tetragonal magnesium dicarbide in P4₂/mnm, iron-on-magnesium substitution (FeMg), 1 out of 16 / r2SCAN+rVV10 / total magnetic moment per cell: 2 Bohr magnetons / highest spin moment of any atom: 1.953 Bohr magnetons
wurtzite indium monoantimonide in P6₃mc, tellurium-on-indium substitution (TeIn), Te doping level: 5.56% / DFT (PBEsol) (remark: doubtful) / total magnetic moment per cell: 0.250 Bohr magnetons / highest spin moment of any atom: 0.053 Bohr magnetons
monoclinic NaFeSe₂O₈ in C2/m / DFT (PBEsol) / total magnetic moment per cell: 15 Bohr magnetons / highest spin moment of any atom: 3.878 Bohr magnetons
trigonal AlB₅N₆ in P3m1, silicon-on-boron substitution (SiB) (site 3 of 5), Si doping level: 5% / DFT (PBEsol) / total magnetic moment per cell: 0.999 Bohr magnetons / highest spin moment of any atom: 0.091 Bohr magnetons
α-SrGeP₂O₈, neutral vacant phosphorus site (VP), 48-atom host supercell / DFT (PBEsol) / total magnetic moment per cell: 1 Bohr magnetons / highest spin moment of any atom: 0.309 Bohr magnetons
TmAl2 in Fd-3m, neutral Tm vacancy, 24-atom cell / HSE12s / total magnetic moment per cell: 14.57 Bohr magnetons / highest spin moment of any atom: 2.060 Bohr magnetons
cubic NbWMn₄ in F4̄3m, zirconium-on-tungsten substitution (ZrW), 1 out of 4 / HSEsol (remark: doubtful) / total magnetic moment per cell: 46.64 Bohr magnetons
wurtzite magnesium telluride, tungsten-on-magnesium substitution (WMg), 1 out of 36 / SCAN+rVV10 / total magnetic moment per cell: 4 Bohr magnetons / highest spin moment of any atom: 2.628 Bohr magnetons